Calculations on the reaction Ru(CH2CHCHCH2)(PhEt)* → Ru(cyclo[C(CH2CH2)CHCHCHCHCH])(CH2CHCHCH2)* + H* on Ru(10-15) precovered with 5.9 NH per nm² (1.69 nm² cell, PhEt: ethylbenzene) with harmonic transition-state theory on optB88-vdW//rev-vdW-DF2 (remark: the same calculation in rev-vdW-DF2 missed its lab check on clean surfaces' barriers; the barrier may be far too high, as the path may not begin at the reactant's lowest pose; the layer rearranges into a higher form than its reference, and a lower one may exist; the search may have missed a lower arrangement of the layer; may be too fast, as any rise to the separated fragments isn't counted) yield a log₁₀ of the reaction probability per gas-surface collision at 300 °C, without blocking by the layer of 0.0.

Calculations on the decomposition of surface-bound HCOOH to surface-bound CHOH and O on Mo(110) with 2.9 coadsorbed (CH₃)₃CN per nm² (1.75 nm² surface supercell) with harmonic transition-state theory on RPBE//rev-vdW-DF2 (remark: any barrier to entering the layer is left out) yield a log₁₀ of the reaction probability per gas-surface collision at 300 °C, without blocking by the layer of -8.8.